crystal & system & method & remark & log10(k/s⁻¹) from the adsorbed state at 250 °C \\
\hline
amorphous Si3N4 with 4.3 NH2 and 4.3 NH per nm² & reaction Mo(CO)6 → Mo(CO)5* + CO at a full inhibitor layer of 1,2,4-triazole (bound by triazole + NH2* → C2H2N3* + NH3; 3.4 per nm²), less one molecule per cell,, 1.16 nm² cell, gas at 10 Pa & transition-state theory on rev-vdW-DF2//r2SCAN+rVV10 & not checked against measurements; its edge-sharing tetrahedra may be unusually reactive; one patch of a glass that a learned potential made; the slab has a lower form; with estimated vibrations & -3.4 \\
a-SiO2 with a surface OH coverage of 4.1 per nm² & reaction O-[C3H9Si]* + Ru(acac)2(CO)2 → O-Ru(acac)(CO)2* + [C3H9Si]acac (Ru(acac)2(CO)2 = bis(acetylacetonato)dicarbonylruthenium) at a full inhibitor layer of (dimethylamino)trimethylsilane (bound by SiMe3(NMe2) + H* → SiC3H9* + C2H7N; 2.8 per nm²), 1.45 nm² slab cell, gas phase at 10 Pa & transition-state theory on ωB97M-V//r2SCAN+rVV10 & not checked against measurements; from a constrained structure, not a true saddle; one patch of a glass that a learned potential made; the slab has a lower form; with estimated vibrations & -23.4 \\
amorphous HfO2 with 6.7 OH per nm² & reaction C4H12NSi* + H2 → C4H13NSi + H* at a full inhibitor layer of bis(dimethylamino)dimethylsilane (bound by SiMe2(NMe2)2 + H* → SiC4H12N* + C2H7N; 1.7 per nm²), 1.19 nm² cell, gas at 10 Pa & transition-state theory on optB88-vdW//r2SCAN+rVV10 & r2SCAN+rVV10 missed its lab check on layers' densities and losses; from a constrained structure, not a true saddle; one patch of a glass that a learned potential made; with estimated vibrations & -17.0 \\
a-Al2O3 with a surface OH coverage of 7.2 per nm² & reaction Ru(tmm)(CO)3 → Ru(tmm)(CO)2* + CO (Ru(tmm)(CO)3 = tricarbonyl(trimethylenemethane)ruthenium) at a full inhibitor layer of acetic acid (bound by AcOH + OH* → C2H3O2* + H2O; 5.4 per nm²), less one molecule per cell,, 1.11 nm² slab cell, gas phase at 10 Pa & transition-state theory on ωB97M-V//r2SCAN+rVV10 & not checked against measurements; from a constrained structure, not a true saddle; one patch of a glass that a learned potential made; the reference layer relaxed to a lower form; the slab has a lower form; with estimated vibrations & -15.8 \\